Computed values

Calculations on BC3Nb3 in #44 with BEEF-vdW yield an electronic density of states near the Fermi level (within about 0.2 eV) of 0.364 states/eV per atom.
Calculations on perovskite yttrium scandate (+1% uniaxial strain along [100]) with PBEsol yield an E_onset (α = 10 μm⁻¹) of 4.824 eV, a power reflection coefficient at 589 nm of 15.19 %, an optical constant n at 589 nm of 2.277, an extinction coefficient at 589 nm of 0.000, an optical constant n at 193 nm of 2.567 and an extinction coefficient at 193 nm of 1.220.
With r2SCAN+rVV10, we obtain for BrISn in #62 (+1.5% biaxial strain in the (001) plane, other dimensions held) a mean nearest-neighbour distance of 2.862 Å, a distance from iodine to the closest atom in its first coordination shell of 3.075 Å and a d_max from I to its first coordination shell of 3.075 Å.
Calculations on Ga5AlSb3As3 in P3m1 with r²SCAN yield a ρ of 5.149 g/cm3, a mean nearest-neighbour distance of 2.525 Å, an a-axis lattice constant of 4.187 Å, a cell parameter along the c axis of 20.51 Å and a mean distance between the antimony site and the 4 closest atoms of 2.618 Å.